Crystal  System  Functional  Remark  Initial-state part of the Hf 4f7/2 shift (relative to the substrate's own line) [eV]
fluorinated monoclinic HfO2(-111), with 18.3 F per nm²  surface Hf atom (bonded to 4 F and 4 O; 2.2 Å below the adsorbate-free surface's top heavy atom; one of 2 alike) beside intact adsorbed CoCp(CO)2, coverage 0.76 per nm²  r²SCAN ΔSCF on r²SCAN+rVV10 geometries  its lab check passed, but had no case like this; the surface is metastable, as it has a lower form; a bond of the surface opens; less sure for a transition metal in a compound  0.60